[r2SCAN+rVV10] W on Mo's site in free-standing monolayer 2H-MoSe2 (remark: not checked against measurements): neutral formation energy with elemental references body-centred cubic tungsten and molybdenum = 0.41 eV
[r2SCAN+rVV10] Cr_Mo + H adatom pair in a suspended 2H-MoS2 monolayer (remark: not checked against measurements): formation energy when neutral (from bcc Cr, H2 gas and bcc Mo) = 1.85 eV
[r2SCAN+rVV10] single O-for-Se substitution in a freestanding 2H-WSe2 monolayer strained in plane to εxx = εyy = +4% (remark: a lower bound, as the guest's own compounds aren't counted; not checked against measurements): neutral defect formation energy (W-rich, O from O2 gas) = -1.85 eV, neutral defect formation energy (Se-rich, O from O2 gas) = -1.11 eV
[rev-vdW-DF2] free-standing 2H-WS2 monolayer with Ni at the W site (remark: not checked against measurements): neutral defect formation energy E_f with respect to fcc nickel and bcc tungsten = 4.35 eV
[DFT-HSE06] CO on Te's site in free-standing monolayer 2H-MoTe2 (remark: not checked against measurements): formation energy when neutral (from graphite, O2 gas and solid Te) = 0.58 eV
[DFT-HSE06] substitutional Pb on the In site in freestanding InSe monolayer (remark: a lower bound, as the guest's own compounds aren't counted; not checked against measurements): formation energy of the neutral defect under In-rich conditions, with μ_Pb referenced to fcc Pb = 1.45 eV, formation energy of the neutral defect under Se-rich conditions, with μ_Pb referenced to fcc Pb = 0.16 eV